H_i at the asymmetric 70° GB (10 -6 -4 1)/(8 -6 -2 -9), hcp Ru, rank 36 among 112 sites, lowest MLIP energy first, solute density 0.99 nm⁻²; RPBE (remark: not checked against measurements); binding energy relative to the solute's most stable bulk Ru site, negative when bound -0.01 eV